When LiTlCl4 (space group C2/m) is calculated with r2SCAN+rVV10, the net magnetization is 0.00 μB per atom.

When Cs3 H2 (space group R32) is calculated with r²SCAN, the net magnetization is 0.00 μB per atom.

When Li1 N1 (space group Immm) is calculated with r²SCAN, the net magnetization is 0.00 μB per atom.

When F4 Fe2 O1 (space group I-42m) is calculated with r2SCAN+U, the net magnetization is 0.00 μB per atom.

We ran r²SCAN on Hg1 Pb1 Ra1 (space group P63mc) and found that its net magnetization is 0.00 μB per atom.

We ran r²SCAN on Fe1 O3 Rb3 (space group C2/m) and found that its net magnetization is 0.00 μB per atom.

When Ba4 Fe1 O5 (space group Pmmm) is calculated with r2SCAN+U, the net magnetization is 0.00 μB per atom.

We ran r²SCAN on Ca1 Ga4 (space group C2/m) and found that its net magnetization is 0.00 μB per atom.